DFT results

At the r2SCAN level, a neutral vanadium-on-chromium antisite defect (site 3 of 3) in orthorhombic Cr5V3 (Cmmm) (periodic cell with 32 atoms) shows a density of states within about 0.4 eV of the Fermi energy of 0.805 states/eV per atom.

At the PBEsol level, a substitutional molybdenum impurity at the titanium site (MoTi) in tausonite (strontium titanate) (substituted fraction x = 1/8) (remark: doubtful: the moment doesn't fit the electron count, so bands are partly filled on this k-mesh) shows a total spin moment per cell of 1.333 μB and a maximum local spin moment of 0.467 μB.

According to HSE06, the (101) surface of AgZn4 (I4/mmm) (8.2 Å film) has a density of states within about 0.2 eV of the Fermi energy of 0.293 states/eV per atom.

According to r2SCAN, the (110) surface of NiBiO4 (I41md) (9.5 Å film) has a calculated E_g of 0.31 eV.

At the HSE06+D3(BJ) level, a neutral sulfur vacancy defect (VS) (site 5 of 5) in triclinic Sn3TiS5Se3 (P1) (pure-element reservoirs, 24-atom supercell) (remark: doubtful: it includes the strain energy of another functional's geometry) shows a formation energy of 1.85 eV.

At the PET-OMat-S (machine-learned potential) level, monoclinic Nb2TaV2C5 (C2/m) shows a bulk modulus B_0 of 271 GPa.

According to HSE06, Ge substituting for V in alpha-V2O5 (Pmmn) (1 in 8) (remark: doubtful: it relaxed to a cell whose proportions differ from the given one's by over 8%) has a ΔE_sub of 5.12 eV.

According to LDA+U, a (0001)-oriented surface of rhombohedral CuFeO3 (R-3) (18.2-Å-thick slab) (remark: not the ground state) has a maximum local spin moment of 3.507 μB.

At the DD-r²SCANH level, a substitutional zinc impurity at the aluminum site (ZnAl) in cubic AlTlFr2F6 (Fm-3m) (substituted fraction x = 1/4) (remark: doubtful) shows a total spin moment per cell of 1 μB.

At the r²SCAN+D3(BJ) level, Sn substituting for Ga (site 3 of 3) in Mg2AgGa8 (Cmmm) (1 in 24) (remark: doubtful: it includes the strain energy of another functional's geometry) shows a ΔE_sub of 0.26 eV.

At the rVV10 level, a substitutional indium impurity at the platinum site (InPt) (site 2 of 2) in triclinic Pt4SnS10 (P-1) (substituted fraction x = 1/8) shows a ΔE_sub of 0.37 eV.

According to PBEsol, a (11-20)-oriented surface of hexagonal lanthanum platinum bismuthide (P63mc) (7.1-Å-thick slab) has an ionization energy of 3.69 eV.

At the PBEsol+DMFT level, orthorhombic diiron phosphide (Pnma) shows a largest local d moment surviving at long times in the paramagnet of 0.882 μB, a largest instantaneous d-electron local moment of 1.905 μB and a quasiparticle mass enhancement of 1.940.

At the HSE06+D3(BJ) level, triclinic Mo3TaSe6Te2 (P1) shows a density of states within about 0.4 eV of the Fermi energy of 0.274 states/eV per atom.

According to r²SCAN+SOC, a substitutional nitrogen impurity at the sulfur site (NS) (site 1 of 3) in a sheet of WTaS3Se (substituted fraction x = 1/18) has a density of states within about 0.4 eV of the Fermi energy of 0.417 states/eV per atom.

At the PBEsol level, a (001) surface slab of potassium permanganate (ca. 11 Å thick, outermost oxygen exchanged for sulfur) shows a CBM depth below vacuum of 5.56 eV.

At the HSE06 level, monoclinic Mo3TaGe4Si4 (Pm) shows a density of states within about 0.4 eV of the Fermi energy of 0.158 states/eV per atom.

According to MACE-MPA-0 (machine-learned potential), a substitutional oxygen impurity at the nitrogen site (ON) (site 2 of 2) in trigonal Nb8CN3 (P-3m1) (substituted fraction x = 1/12) has a ΔE_sub of -0.04 eV.

At the PET-MAD-S 1.6 (machine-learned potential) level, a substitutional silicon impurity at the carbon site (SiC) in hexagonal Ti6CSb2 (P-62m) (substituted fraction x = 1/6) shows a ΔE_sub of -0.94 eV.

At the MVS level, a neutral ytterbium vacancy defect (VYb) in tetragonal InPd2Yb2 (P4/mbm) (periodic cell with 40 atoms) (remark: doubtful) shows a density of states within about 0.4 eV of the Fermi energy of 0.417 states/eV per atom.

According to PBEsol, ferroelectric lithium tantalate has a cell length a of 5.144 angstrom, a c-axis length of 13.78 angstrom, a volumetric mass density of 7.442 g/cm3, an avg. NN distance r_NN of 1.945 angstrom and a mean separation ⟨d⟩ between lithium and its 6 closest neighbors of 2.161 angstrom. Measurements on LiTaO3 (R3c) find a = 5.151, c = 13.773 Å (single crystal, 298 K, near-stoichiometric composition) and a density of 7.45 g/cm³ (3m, single crystal).

At the r2SCAN level, Mg10LaPd2 (P-1) shows a density of states within about 0.4 eV of the Fermi energy of 0.490 states/eV per atom.

At the PBEsol level, a neutral cobalt vacancy defect (VCo) in a sheet of PtCoSe4 (periodic cell with 36 atoms) shows a work function φ of 5.29 eV.

At the LDA level, a sheet of TlAsS2 (P-1) (1 layer) shows an ionization energy of 5.14 eV.